Simulation summary

* Mg2ZnBN3 in P63/mmc, neutral B vacancy, 42-atom cell: DFT (r2SCAN) mean radial displacement of the defect's first coordination shell (positive outward) -0.619 angstrom, maximum host-atom displacement Δr_max 0.619 angstrom
* PdAu2Ag5 in Pbam, neutral gold vacancy, 32 atoms/cell: DFT (r2SCAN) mean radial displacement of the defect's first coordination shell (positive outward) -0.035 angstrom, maximum host-atom displacement Δr_max 0.142 angstrom
* CaTlTeI in R3m, neutral tellurium vacancy, 28 atoms/cell: r2SCAN+rVV10 mean radial displacement of the defect's first coordination shell (positive outward) -0.362 angstrom, maximum host-atom displacement Δr_max 0.778 angstrom
* BeCdHgS3 in P3m1, neutral S-on-Hg antisite, 24-atom cell: DFT (r2SCAN) mean radial displacement of the defect's first coordination shell (positive outward) -0.050 angstrom, maximum host-atom displacement Δr_max 0.362 angstrom
* Ba2Au4Ga3Sn in P-4m2, neutral Ba vacancy, 30-atom cell: DFT (r2SCAN) mean radial displacement of the defect's first coordination shell (positive outward) -0.053 angstrom, maximum host-atom displacement Δr_max 0.148 angstrom
* Sc2Co12P7 in P-6, neutral scandium vacancy (18-fold site), 42 atoms/cell: DFT (PBEsol) mean radial displacement of the defect's first coordination shell (positive outward) -0.008 angstrom, maximum host-atom displacement Δr_max 0.048 angstrom
* Ag12Zn3Al in P4/mmm, neutral zinc vacancy (site 1 of 2), 32 atoms/cell: DFT (r2SCAN) mean radial displacement of the defect's first coordination shell (positive outward) -0.020 angstrom, maximum host-atom displacement Δr_max 0.061 angstrom
* CaRhCoP2 in I-4m2, neutral cobalt-on-rhodium antisite defect, 25 atoms/cell: DFT (r2SCAN) mean radial displacement of the defect's first coordination shell (positive outward) -0.101 angstrom, maximum host-atom displacement Δr_max 0.101 angstrom